At the RPBE//rev-vdW-DF2 level, the elementary step CH₃NC(CH₃)O* + * → CH₃C(O)NCH₂* + H* on Ru(0001) (remark: not checked against measurements) shows an energy of reaction with all species adsorbed separately of -0.19 eV.

According to r2SCAN+rVV10//rev-vdW-DF2, the reaction Mo(CH3C(CH2)(CH3)N)((CH3)3CN)(N(CH3)2)2* → Mo((CH3)3CN)(N(CH3)2)2* + CH3C(CH2)(CH3)N* on Mo(111) (remark: this method puts whole depositions too far uphill) has an energy of reaction with all species adsorbed separately of -1.55 eV.